fluorinated α-Al2O3(0001), with 10.2 F per nm², ligand transfer F* + Al(CH3)3 → CH3* + AlF(CH3)2, which hands CH3 to a top Al atom (originally bonded to 2 O and 2 F; already with 1 CH3 in place of as many F), 1.37 nm² cell
functional: r2SCAN+rVV10
remark: the ligand ends on another atom; the starting surface has a lower form
d(C-Al) in the product for the intended bond: 4.84 Å